DFT results

| crystal | space group | case | theory | remark | smallest-magnitude principal value of the HFC tensor A(¹³⁹La) [MHz] | middle eigenvalue of the ¹³⁹La hyperfine interaction tensor (ordered by absolute value) [MHz] | largest-magnitude principal value of the ¹³⁹La hyperfine tensor [MHz] |
|---|---|---|---|---|---|---|---|
| hexagonal La2O3 | P-3m1 | complex formed by a vacancy on the O sublattice and F replacing O (V_O–F_O), charge -2, spin 3/2, on the O site with 6 La at a mean 2.73 Å and the O site with 4 La at a mean 2.39 Å, about Cs symmetry, nucleus: La with 5 O at 2.35 to 3.02 Å and 1 F at 2.91 Å, with the most spin, mean of 2 alike | HSE06 hybrid DFT | hardly checked against measurements for such a metal; the ground state is unsure; the orbital term is left out, and may be large; the isotropic part lacks core polarization | 41.3 | 46.1 | 52.0 |